Simulation summary

Task: estimate the ωB97M-V//ωB97X-D3(BJ) result for the gas-phase ligand exchange Pt(MeCp)(CH3)3 + AlI3 → Pt(MeCp)(CH3)2I + Al(CH3)I2.
Answer: Eckart tunneling factor at the highest transition state (100 °C) 1, Eckart tunneling factor at the highest transition state (200 °C) 1, Eckart tunneling factor at the highest transition state (300 °C) 1 and Eckart tunneling factor at the highest transition state (400 °C) 1

Q: What does ωB97M-V//ωB97X-D3(BJ) give for the gas-phase protolysis WH2Cp2 + HI → WH2CpI + CpH?
A: The Eckart tunneling factor at the highest transition state (100 °C) is 1, the Eckart tunneling factor at the highest transition state (200 °C) is 1, the Eckart tunneling factor at the highest transition state (300 °C) is 1 and the Eckart tunneling factor at the highest transition state (400 °C) is 1.

Q: What does ωB97M-V//ωB97X-D3(BJ) give for the gas-phase protolysis Si(CH3)3(N(CH3)2) + HCl → SiCl(CH3)3 + HN(CH3)2?
A: The Eckart tunneling factor at the highest transition state (100 °C) is 1, the Eckart tunneling factor at the highest transition state (200 °C) is 1, the Eckart tunneling factor at the highest transition state (300 °C) is 1 and the Eckart tunneling factor at the highest transition state (400 °C) is 1.

Q: What does ωB97M-V//ωB97X-D3(BJ) give for the gas-phase reaction WF6 + SiH3NHSiH3 → W(N(SiH3)2)F5 + HF (second reactant: a molecular model of an imide bridge; surface modeled: silicon nitride)?
A: The Eckart tunneling factor at the highest transition state (100 °C) is 1, the Eckart tunneling factor at the highest transition state (200 °C) is 1, the Eckart tunneling factor at the highest transition state (300 °C) is 1 and the Eckart tunneling factor at the highest transition state (400 °C) is 1.

Q: What does ωB97M-V//ωB97X-D3(BJ) give for the gas-phase abstraction Pt(CH3)2(cod) + H → Pt(cyclo[CH2CH2CHCHCH2CHCHCH])(CH3)2 + H2 (cod: 1,5-cyclooctadiene)?
A: The Eckart tunneling factor at the highest transition state (100 °C) is 3.4, the Eckart tunneling factor at the highest transition state (200 °C) is 2.2, the Eckart tunneling factor at the highest transition state (300 °C) is 1.7 and the Eckart tunneling factor at the highest transition state (400 °C) is 1.5.

Q: What does ωB97M-V//ωB97X-D3(BJ) give for the gas-phase conversion of TaF5 to Ta(SiH3)F4 via silylation by Si2H6 with release of SiH3F?
A: The Eckart tunneling factor at the highest transition state (100 °C) is 1, the Eckart tunneling factor at the highest transition state (200 °C) is 1, the Eckart tunneling factor at the highest transition state (300 °C) is 1 and the Eckart tunneling factor at the highest transition state (400 °C) is 1.

Task: estimate the ωB97M-V//ωB97X-D3(BJ) result for the gas-phase protolysis SiH4 + HCl → SiH3Cl + H2.
Answer: Eckart tunneling factor at the highest transition state (100 °C) 1.9, Eckart tunneling factor at the highest transition state (200 °C) 1.5, Eckart tunneling factor at the highest transition state (300 °C) 1.3 and Eckart tunneling factor at the highest transition state (400 °C) 1.2

Task: estimate the ωB97M-V//ωB97X-D3(BJ) result for the gas-phase abstraction Ru(Me-amd)2(CO)2 + H → Ru(CH3NC(CH2)NCH3)(Me-amd)(CO)2 + H2 (Me-amd: N,N'-dimethylacetamidinate).
Answer: Eckart tunneling factor at the highest transition state (100 °C) 4.6, Eckart tunneling factor at the highest transition state (200 °C) 2.5, Eckart tunneling factor at the highest transition state (300 °C) 1.9 and Eckart tunneling factor at the highest transition state (400 °C) 1.6

Task: estimate the ωB97M-V//ωB97X-D3(BJ) result for the gas-phase conversion of SiHCl3 to SiCl4 via protonolysis by HCl with release of H2.
Answer: Eckart tunneling factor at the highest transition state (100 °C) 2, Eckart tunneling factor at the highest transition state (200 °C) 1.5, Eckart tunneling factor at the highest transition state (300 °C) 1.3 and Eckart tunneling factor at the highest transition state (400 °C) 1.2

Q: What does ωB97M-V//ωB97X-D3(BJ) give for the gas-phase reaction MoOF4 + HOSiH2OSiH2OH → Mo(OSiH2OSiH2OH)(OH)F4 (path: proton relay through the neighboring OH; second reactant: a molecular model of a pair of neighbouring silanols; surface modeled: silica)?
A: The Eckart tunneling factor at the highest transition state (100 °C) is 1.1, the Eckart tunneling factor at the highest transition state (200 °C) is 1, the Eckart tunneling factor at the highest transition state (300 °C) is 1 and the Eckart tunneling factor at the highest transition state (400 °C) is 1.

Task: estimate the ωB97M-V//ωB97X-D3(BJ) result for the bimolecular gas-phase exchange PtCl2(CO)2 + Al(CH3)3 → Pt(CH3)Cl(CO)2 + Al(CH3)2Cl.
Answer: Eckart tunneling factor at the highest transition state (100 °C) 1, Eckart tunneling factor at the highest transition state (200 °C) 1, Eckart tunneling factor at the highest transition state (300 °C) 1 and Eckart tunneling factor at the highest transition state (400 °C) 1

Q: What does ωB97M-V//ωB97X-D3(BJ) give for the gas-phase reaction H2O + Si(OH)3(Si(OH)3) → SiH(OH)3 + Si(OH)4 (second reactant: a molecular model of an oxygen vacancy, which is an Si-Si bond; surface modeled: silica)?
A: The Eckart tunneling factor at the highest transition state (100 °C) is 1.1, the Eckart tunneling factor at the highest transition state (200 °C) is 1, the Eckart tunneling factor at the highest transition state (300 °C) is 1 and the Eckart tunneling factor at the highest transition state (400 °C) is 1.